First-principles data

When a hydrogen interstitial (Hᵢ) in rhombohedral perovskite LaAlO₃ is calculated with HSE06, the metastable transition level ε(+1/0) measured from the VBM is 5.34 eV, the metastable transition level ε(+1/0) measured down from the CBM is 0.12 eV, the metastable transition level ε(0/-1) measured from the VBM is 3.26 eV and the metastable transition level ε(0/-1) measured down from the CBM is 2.21 eV.
When Cl on O's site next to Hf on Al's site in α-Al2O3 (space group R-3c) is calculated with HSE06 (remark: Cl_O–Hf_Al(0) is lower with its parts further apart; Cl_O–Hf_Al(-1) is lower with its parts further apart), the metastable transition level ε(0/-1) measured from the VBM is 7.56 eV and the metastable transition level ε(0/-1) measured down from the CBM is 0.55 eV.
We ran HSE06 on a strontium–nitrogen defect pair (SrZr–NO) in baddeleyite (ZrO₂) and found that its metastable transition level ε(-2/-3) measured from the VBM is 2.39 eV and its metastable transition level ε(-2/-3) measured down from the CBM is 2.90 eV.
When P on Ge's site next to interstitial H in alpha-quartz GeO2 (space group P3121) is calculated with r2SCAN, the metastable transition level ε(+2/+1) measured from the VBM is 3.34 eV.